DFT results

* irarsite (IrAsS) [P2₁3]: HSE06 magnetic moment 0.0 Bohr magnetons per atom